We ran r2SCAN on IrScFe2O6 in No. 164 and found that its stabilization energy of the most stable spin configuration found, collinear or not, relative to the trial's own configuration is 15.9 meV per magnetic atom, its energy gain of noncollinear order at fixed geometry is 24.6 meV per magnetic atom, its relative spin angle θ for the closest neighbors that are not collinear is 120 °, its energy gain of noncollinear order over the lowest collinear state is 15.9 meV per magnetic atom, its energy lowering from the most stable planar or collinear to a non-coplanar spin structure is 0.0 meV per magnetic atom and its energy gain of the most stable spin configuration, collinear or otherwise, over ferromagnetic alignment is 272 meV per magnetic atom.